First-principles data

According to r²SCAN+rVV10, paraelectric antimony sulfoiodide ([010] axis strained uniaxially by +2.4%) has a hole mass (harmonic mean over directions) of 0.535 m_e, an energy relative to the unstrained cell of 2.809 meV/atom and a uniaxial stress, positive in tension of 1.249 GPa. According to mBJ, perovskite magnesium metagermanate ([001] axis strained uniaxially by +3%) has a hole mass (harmonic mean over directions) of 1.998 m_e. At the mBJ level, Al1 Ga1 In2 O6 in P-6m2 shows a hole mass (harmonic mean over directions) of 2.610 m_e. At the WC level, Al5 As1 P4 in I-4m2 shows a hole mass (harmonic mean over directions) of 0.336 m_e. According to optB88-vdW, Li1 O6 Rb1 Ta2 in Pmm2 (+2% [100] uniaxial strain, lateral dimensions fixed) (remark: doubtful) has a hole mass (harmonic mean over directions) of 1.933 m_e. At the PW91 level, Cd1 S4 Zn3 in P3m1 (under biaxial strain of +1% in the (0001) plane) shows a hole mass (harmonic mean over directions) of 0.468 m_e. At the GFN1-xTB (tight binding) level, AlB3N3P in Pmm2 (remark: doubtful) shows a hole mass (harmonic mean over directions) of 0.919 m_e. According to PBE+D4, rock-salt LiCl in Fm-3m (remark: doubtful) has a hole mass (harmonic mean over directions) of 1.159 m_e. At the PBEsol level, SrBiCuS3 in Cmcm (remark: doubtful) shows a hole mass (harmonic mean over directions) of 1.445 m_e. At the PBEsol level, Ge1 O8 Si3 in Pmmm (+2.4% (001) biaxial strain, out-of-plane dimension fixed) shows a hole mass (harmonic mean over directions) of 1.276 m_e, an energy relative to the unstrained cell of 21.98 meV/atom and a mean in-plane stress, positive in tension of 17.41 GPa. According to PBE, Al1 In1 O3 in R-3c has a hole mass (harmonic mean over directions) of 1.804 m_e. According to PBE, ScPb2AsO6 in Imm2 (remark: doubtful) has a hole mass (harmonic mean over directions) of 0.569 m_e. According to r2SCAN, B1 Ge1 Li1 O4 in I-4 (remark: doubtful) has a hole mass (harmonic mean over directions) of 4.090 m_e. According to revPBE, GaB2As3 in Imm2 (+1% biaxial strain in the (001) plane, other dimensions held) has a hole mass (harmonic mean over directions) of 0.197 m_e, an energy relative to the unstrained cell of 2.461 meV/atom and a mean in-plane stress, positive in tension of 2.233 GPa. At the revPBE level, Sr3MgPtO6 in R-3c (+1.6% uniaxial strain along [1-100], other dimensions held) (remark: doubtful: the differences between the cells may be largely numerical noise or rounding) shows a hole mass (harmonic mean over directions) of 1.808 m_e. According to TPSS, cubic RbCdF3 in Pm-3m (+2.25% shear strain between [001] and [110]) (remark: doubtful) has a hole mass (harmonic mean over directions) of 1.038 m_e.